{"compound": "Σ17 (530)[001] symmetric tilt grain boundary in CsCl-type RhAl", "method": "r²SCAN", "d_min(Al-Al) [Å]": 2.67, "min. Al-Rh interatomic distance, d_min [Å]": 2.44, "d_min(Rh-Rh) [Å]": 2.67}